Simulation summary

ZrTiAs [I4/mmm] (under 5 GPa) was studied in HSE06, where its calculated band gap equals 0.00 eV.

LiRhSe2 [R3m] was studied in rSCAN, where its calculated band gap equals 0.92 eV.